crystal; system; method; remark; thermochemical onset at 0 K [eV]
gas-phase reaction e + B(SH)3 → SH⁺ + B(SH)2 + 2e; -; PBE0-D3(BJ)//ωB97X-D3(BJ); not checked against measurements; 14.58
gas-phase ion-pair formation e⁻ + PH2Ph → PH2⁻ + Ph⁺ + e⁻; -; ωB97M-V//ωB97X-D3(BJ); not checked against measurements; 10.39
reaction ZrI3(g) + e⁻ → ZrI2(g) + I⁻(g); -; CCSD(T)//ωB97X-D3(BJ); not checked against measurements; 0.77
gas-phase DEA channel Al(SiH3)3 + e⁻ → Al(SiH3)2⁻ + SiH3; -; B2GP-PLYP-D3(BJ)//ωB97X-D3(BJ); not checked against measurements; 1.09
gas-phase electron-impact dissociative ionization MoHCl + e⁻ → Cl⁺ + MoH + 2e⁻; -; ωB97M-V//ωB97X-D3(BJ); not checked against measurements; 16.94
electron-impact cracking of ICl2 gas to ICl⁺ + Cl + 2e⁻; -; ωB97M-V//ωB97X-D3(BJ); not checked against measurements; 10.77
the gas-phase dissociative ionization e⁻ + BCl2(SMe) → BCl(SMe)⁺ + Cl + 2 e⁻; -; B2GP-PLYP-D3(BJ)//ωB97X-D3(BJ); not checked against measurements; 11.81
gas-phase electron-impact dissociative ionization CH2FCHF2 + e⁻ → F⁺ + CH2FCHF + 2e⁻; parent molecule: 1,1,2-trifluoroethane; PBE0-D3(BJ)//ωB97X-D3(BJ); -; 22.33
gas-phase dissociative ionization e⁻ + AlH2(SMe) → AlH2⁺ + SMe + 2 e⁻; -; ωB97M-V//ωB97X-D3(BJ); not checked against measurements; 10.91
process e⁻ + La(NH2)3 → La(NH2)2 + NH2⁻ (dissociative attachment, gas phase); -; B2GP-PLYP-D3(BJ)//ωB97X-D3(BJ); not checked against measurements; 3.33
the gas-phase dissociative electron attachment e⁻ + InEtCl2 → InEtCl + Cl⁻; -; B2GP-PLYP-D3(BJ)//ωB97X-D3(BJ); not checked against measurements; 0.32
gas-phase dissociative electron attachment e⁻ + Ir(MeCp)(C2H4)2 → Ir(MeCp)(C2H4)⁻ + C2H4; -; ωB97M-V//ωB97X-D3(BJ); not checked against measurements; 1.24
gas-phase ion-pair formation e⁻ + WPhCl5 → WCl5⁻ + Ph⁺ + e⁻; -; r²SCAN-D4//ωB97X-D3(BJ); not checked against measurements; 6.64
gas-phase dissociative ionization e⁻ + YCl3(SMe2) → YCl2(SMe2)⁺ + Cl + 2 e⁻; -; r²SCAN-D4//ωB97X-D3(BJ); not checked against measurements; 11.08
the gas-phase dissociative electron attachment e⁻ + SiH(NsBu2) → SiH + NsBu2⁻; -; B2GP-PLYP-D3(BJ)//ωB97X-D3(BJ); not checked against measurements; 3.17
gas-phase dissociative electron attachment e⁻ + HfCl3(OPh) → HfCl3⁻ + OPh; -; PBE0-D3(BJ)//ωB97X-D3(BJ); not checked against measurements; 3.28
reaction MgClBr(g) + e⁻ → MgCl(g) + Br⁻(g); -; ωB97M-V//ωB97X-D3(BJ); not checked against measurements; 0.88
gas-phase electron-impact dissociative ionization CoOCl2 + e⁻ → O⁺ + CoCl2 + 2e⁻; -; r²SCAN-D4//ωB97X-D3(BJ); not checked against measurements; 16.57
gas-phase electron-impact dissociative ionization e + CF2=CH → CF2C⁺ + H + 2e; parent molecule: 2,2-difluorovinyl radical; r²SCAN-D4//ωB97X-D3(BJ); not checked against measurements; 15.30
gas-phase dissociative ionization e⁻ + In(NMe2)3 → In(NMe2)2 + NMe2⁺ + 2 e⁻; -; B2GP-PLYP-D3(BJ)//ωB97X-D3(BJ); "not checked against measurements; a ground state's spin is unsure; the ion is taken intact, though it has a lower isomer"; 11.15
the gas-phase ion-pair formation e⁻ + BH(AsH3) → BH⁻ + AsH3⁺ + e⁻; -; B2GP-PLYP-D3(BJ)//ωB97X-D3(BJ); "not checked against measurements; a ground state's spin is unsure; a species has a lower, rearranged form; the neutral has a lower form"; 9.90
gas-phase dissociative ionization e⁻ + SiF3(NEtMe) → SiF3 + NEtMe⁺ (rearranged) + 2 e⁻; -; PBE0-D3(BJ)//ωB97X-D3(BJ); not checked against measurements; 9.57
the gas-phase dissociative electron attachment e⁻ + CHFBr → CHBr + F⁻; -; r²SCAN-D4//ωB97X-D3(BJ); "not checked against measurements; a ground state's spin is unsure"; 1.68
gas-phase dissociative electron attachment e⁻ + 4-FC6H4NH2 → C6H4F⁻ (SMILES Fc1cc[c]cc1) + NH2; parent molecule: 4-fluoroaniline; r²SCAN-D4//ωB97X-D3(BJ); not checked against measurements; 3.09
reaction HNC(g) + e⁻ → NH(g) + C⁻(g); parent molecule: hydrogen isocyanide; ωB97M-V//ωB97X-D3(BJ); not checked against measurements; 7.81
gas-phase ion-pair formation e⁻ + CuCp(N2) → Cu(N2)⁺ + Cp⁻ + e⁻; -; PBE0-D3(BJ)//ωB97X-D3(BJ); not checked against measurements; 8.46
gas-phase dissociative ionization e⁻ + Mo(tBu)F5 → Mo(tBu)F4⁺ (as loosely held pieces) + F + 2 e⁻; -; r²SCAN-D4//ωB97X-D3(BJ); not checked against measurements; 11.86
the gas-phase ion-pair formation e⁻ + MnOF2 → MnF2⁺ + O⁻ + e⁻; -; PBE0-D3(BJ)//ωB97X-D3(BJ); not checked against measurements; 12.24
gas-phase electron-impact dissociative ionization H2NCH2CH2NH2 + e⁻ → H⁺ + NH2CH2CH2NH + 2e⁻; parent molecule: ethylenediamine; B2GP-PLYP-D3(BJ)//ωB97X-D3(BJ); this method's mean absolute error is over its lab check's limit; 17.69
gas-phase dissociative electron attachment e⁻ + AlMe2(NSi2H6) → AlMe2 + NSi2H6⁻; -; B2GP-PLYP-D3(BJ)//ωB97X-D3(BJ); not checked against measurements; 2.08
gas-phase dissociative ionization e⁻ + pyrrolidine → C4H8N⁺ (SMILES [CH]1CCCN1) + H + 2 e⁻; -; CCSD(T)//ωB97X-D3(BJ); -; 9.09
ionizing electron–SiCl2(C2H4) collision in the gas phase that yields the SiCl2 cation, a neutral C2H4 fragment and 2 free electrons; -; PBE0-D3(BJ)//ωB97X-D3(BJ); not checked against measurements; 10.62